Simulation summary

Calculations on Fe3Pd2 (space group I4/mmm) with PBEsol yield a total magnetic moment per atom of 1.73 Bohr magnetons per atom.

With HSE06, we obtain for Ge2ZrTiO8 (space group Cmm2) (in the unit cell of Hf2ZrTiO8) a ⟨dNN⟩ of 1.917 Å and a ⟨dNN⟩ (Ge site, 6-fold coordination) of 1.998 Å.

With r²SCAN, we obtain for NiAs-type BaO (space group P6_3/mmc) an incompressibility of 75 GPa. As measured, BaO (halite, Fm-3m) has a bulk modulus of 66.2 GPa (298 K, isothermal, K' fixed at 5.7).

With N12, we obtain for Sn3Ge3Si4 (space group R3m) a theoretical electronic band gap of 0.00 eV.